Calculated properties

Al5P2As2Sb in Imm2 | r²SCAN | formation energy per atom -0.56 eV/atom
indium gallium aluminum phosphide InGa₂Al₃P₆ in Cm | PBE | calculated Vickers hardness (empirical relation) 6.819 GPa | vL (polycrystal) 6.410 km/s | polycrystalline transverse sound velocity 3.685 km/s | Debye temperature from elastic constants 437.0 K